crystal	symmetry	method	400–700 nm absorption cross section per volume of a sphere in water in the small-particle limit [μm²/μm³]	700–1350 nm absorption cross section per volume of a sphere in water in the small-particle limit [μm²/μm³]
ZrCoZnIn	No. 216	r2SCAN meta-GGA	12	4.0
SnGe2Te3	Immm	r²SCAN+rVV10	6.2	1.2
Li2SrCu2As2	No. 166	r2SCAN meta-GGA	11	1.2
La2Pd4InSn3	No. 115	r2SCAN meta-GGA	26	7.2
CaPt2Al5	Immm	r2SCAN meta-GGA	16	4.8
TaRu5	P-62m	r2SCAN meta-GGA	8.1	2.2
TaVFe4	F-43m	r2SCAN meta-GGA	12	3.4
ScGa2	No. 65	r2SCAN meta-GGA	12	4.5
YNi4Ga	Cmmm	r2SCAN meta-GGA	20	4.4
Sr3Zn2In3	Cmcm	r2SCAN meta-GGA	20	5.7
La2TiIr4Ge3	No. 115	r2SCAN meta-GGA	11	5.8
Zn2SiAs3	No. 44	r2SCAN meta-GGA	11	4.8
Y6BS5	C2/m	r2SCAN meta-GGA	25	19
Sr2Pd4AuGa3	No. 115	r2SCAN meta-GGA	30	4.6
Zr6Ru5Pt	Immm	r2SCAN meta-GGA	12	5.5
BaCaCu2Si2	No. 164	r2SCAN meta-GGA	36	4.8
Ta4Nb3Rh	No. 123	r2SCAN meta-GGA	16	3.1
PtSbS4	C2/m	r²SCAN+rVV10	5.7	2.7
ErMo2Al4	No. 139	r2SCAN meta-GGA	15	5.7
Ca3AgAu6Ge4	No. 44	r2SCAN meta-GGA	15	5.6
LaMn2Ir3	No. 191	r2SCAN meta-GGA	13	3.7
La2AuGa7	No. 115	r2SCAN meta-GGA	12	3.7
LaYNi2	No. 26	r2SCAN meta-GGA	15	5.1
Sr2Au3Zn5	No. 72	r2SCAN meta-GGA	20	3.8